Calculated properties

According to transition-state theory on HSE06-D3(BJ)//r2SCAN+rVV10, the reaction O-H* + Ru(EtCp)2 → O-Ru(EtCp)* + EtCpH (Ru(EtCp)2 = bis(ethylcyclopentadienyl)ruthenium) at a full inhibitor layer of acetic acid (bound by AcOH + OH* → C2H3O2* + H2O; 0.7 per nm²) on methylated a-SiO₂ (SiOCH model) with 2.8 Si-CH₃ and 1.4 OH per nm² (cell footprint 1.45 nm², gas pressure set to 10 Pa) (remark: not checked against measurements; one patch of a glass that a learned potential made; the slab may have a lower form; with estimated vibrations) has an activation energy for reaction out of the adsorbed state from the Arrhenius equation at 250 °C of 2.49 eV, a base-10 logarithm of the unimolecular rate constant from the adsorbed state in s⁻¹ at 250 °C of -10.8, a log10 of the rate constant of the reverse reaction in s⁻¹ at 250 °C of 8.3, an Arrhenius activation energy for desorption of the gaseous product at 250 °C of 1.24 eV, a log10 of the desorption rate constant of the gaseous product in s⁻¹ at 250 °C of 7.2 and a base-10 logarithm of the reactive sticking coefficient, 250 °C of -23.5.